First-principles data

Q: What does TM give for the (0 0 1) facet of AuAg₃ in Cmcm, no. 63 (4.7 Å slab) (remark: doubtful: it includes the strain energy of another functional's geometry)?
A: The specific surface energy is 1.18 J/m^2.

Task: estimate the DFT-LDA result for a (110) thin film of W₆Ag (~8 Å thick ({521} of the parent cubic lattice), outermost W replaced by Re).
Answer: WF 4.65 eV

Q: What does r²SCAN give for the (101̄0) facet of MgPb₂S₃ in P3̄m1, no. 164 (13.8 Å slab)?
A: The specific surface energy is 0.46 J/m^2.

Task: estimate the HSEsol result for the (1 0 0) facet of HgS in Pmn2₁, no. 31 (3.8 Å slab).
Answer: calculated minimum vertical band gap 1.873 eV
In the lab, bulk HgS (α (cinnabar, hexagonal), P3121) shows a band gap of 2.0 eV.

Q: What does HSE06+D3(BJ) give for Ti₃S₅Te in P3m1, no. 156?
A: The average DOS within approximately ±0.4 eV of the Fermi level is 0.222 states/eV per atom.

Task: estimate the MACE-MPA-0 (machine-learned potential) result for NaCl-type InAs.
Answer: Hill shear modulus 26.88 GPa, Hill Young's modulus EH 70.64 GPa, C11 123.2 GPa, C12 33.36 GPa, C44 18.82 GPa and Poisson's ratio (Voigt–Reuss–Hill average) 0.314
As measured, InAs (F-43m) has a shear modulus of 30.5 GPa (isotropic average), a Young's modulus of 76 GPa (polycrystal) and a Poisson's ratio of 0.3.

Task: estimate the GGA-PBEsol result for the (1 1 0) facet of xenotime HoPO₄ (7.3 Å slab).
Answer: specific surface energy 0.70 J/m^2

Q: What does PET-OMat-S (machine-learned potential) give for the (1 0 0) facet of SrRh₂Ga₂ in I4/mmm, no. 139 (6.5 Å slab)?
A: The specific surface energy is 1.23 J/m^2.

Task: estimate the AM05 result for the (1 1 0) facet of LaTa₂Fe₃ in P4/mmm, no. 123 (8.6 Å slab).
Answer: average DOS within approximately ±0.2 eV of the Fermi level 1.324 states/eV per atom, near-EF spin polarization -44.02 % and maximum local spin moment 1.675 μ_B

Task: estimate the GGA-PBEsol result for a substitutional Zr impurity at the Hf site (Zr_Hf) in HfMn in Fd3̄m, no. 227 (1/12 substitution) (remark: doubtful).
Answer: substitution energy 0.14 eV

Q: What does CAM-B3LYP give for a substitutional I impurity at the Br site (I_Br) (site 1 of 2) in KSr₂InBr₆ in R3, no. 146 (1/18 substitution)?
A: The calculated widest DOS gap near the Fermi level EF is 7.128 eV and the calculated energy gap between occupied and unoccupied states is 7.128 eV.

Q: What does GGA-PBEsol give for a neutral In vacancy in Ca4Au5In in P4/mmm (40-atom cell)?
A: The average DOS within approximately ±0.4 eV of the Fermi level is 0.522 states/eV per atom.

Q: What does GGA-PBEsol give for Sc2Pd5PtSi in Cm?
A: The average DOS within approximately ±0.4 eV of the Fermi level is 0.355 states/eV per atom.

Q: What does r²SCAN give for a (010) thin film of AgF₂ (~11 Å thick, outermost F replaced by Br) (remark: doubtful)?
A: The average DOS within approximately ±0.2 eV of the Fermi level is 0.550 states/eV per atom.

Q: What does r2SCAN+D3(BJ)-ATM give for a substitutional Se impurity at the Cl site (Se_Cl) in K₃YCl₆ in R3̄, no. 148 (1/24 substitution)?
A: The total magnetization of the cell is 1 μ_B and the maximum local spin moment is 0.694 μ_B.

Task: estimate the r2SCAN+SOC result for the (1 1 0) facet of Sc₂CrF₈ in C2/m, no. 12 (5.1 Å slab).
Answer: maximum local spin moment 3.741 μ_B and largest orbital moment magnitude on any atom 0.028 μ_B

Q: What does MACE-MPA-0 (machine-learned potential) give for Ga substituting for Al in C11b Cr2Al in I4/mmm (1 in 9)?
A: The substitution energy is 0.24 eV.

Q: What does GGA-PBEsol give for the (100) surface of In3GaAs2Sb2 in C2/m (20.1 Å film)?
A: The specific surface energy is 0.66 J/m^2.

Q: What does rVV10 give for a substitutional Ag impurity at the Cu site (Ag_Cu) in CuMnBr₆ in C2/m, no. 12 (1/4 substitution)?
A: The substitution energy is 0.27 eV.

Q: What does r2SCAN+D3(BJ) give for a neutral Te-site vacancy (V_Te) in Pt₃TeS₃Se₂ in P3m1, no. 156 (calculated in a cell of 36 atoms)?
A: The avg. 1NN radial relaxation around the defect (+ outward, − inward) is -0.008 Å and the maximum displacement of a host atom from its unrelaxed position is 0.115 Å.

Task: estimate the r²SCAN result for the (0 0 1) facet of Cr₂Al₃ in P4₁32, no. 213 (6.5 Å slab) (remark: doubtful).
Answer: average DOS within approximately ±0.2 eV of the Fermi level 0.560 states/eV per atom, near-EF spin polarization -4.65 % and maximum local spin moment 3.091 μ_B

Task: estimate the r²SCAN result for AgAl3 in P4/nmm.
Answer: mean atomic volume 16.3 Å^3/atom

Q: What does HSE give for MgCd₃HgTe₅ in Cm, no. 8?
A: The calculated band gap is 1.39 eV.

Task: estimate the GGA-PBEsol result for cubic CoSe₂.
Answer: heat of formation -0.38 eV atom⁻¹
In experiments on it, the formation enthalpy is -105.5 kJ/mol, or -0.3645 eV/atom (298.15 K, selected mean of calorimetric and electrochemical cell values).

Task: estimate the HSE result for the (112̄0) facet of CsIF₆ in R3̄, no. 148 (12.2 Å slab).
Answer: calculated band gap 5.44 eV

Q: What does HSE give for the (112̄0) facet of Hf₂Ti₂C₃N in R3̄m, no. 166 (7.9 Å slab)?
A: The average DOS within approximately ±0.2 eV of the Fermi level is 0.211 states/eV per atom.

Q: What does N12-SX give for the (1 1 0) facet of β-Sr₂GeN₂ (9.7 Å slab)?
A: The EA is 1.69 eV.

Q: What does r²SCAN give for Fe₁₅Ni in Pm3̄m, no. 221?
A: The cell length a is 5.716 Å.

Q: What does N12 give for the (100) surface of FeSb2O6 in P42/mnm (4.7 Å film)?
A: The WF is 6.04 eV.

Task: estimate the HSE result for a substitutional Nb impurity at the Ti site (Nb_Ti) (site 3 of 4) in HfTi₄C₂N₃ in R3m, no. 160 (1/16 substitution).
Answer: average DOS within approximately ±0.4 eV of the Fermi level 0.270 states/eV per atom

Q: What does r²SCAN give for VNbO₄ in C2/c, no. 15?
A: The maximum local spin moment is 1.537 μ_B.

Task: estimate the WC result for the (1 0 0) facet of CdSn₄Se₅ in I4/m, no. 87 (14.0 Å slab).
Answer: EA 3.92 eV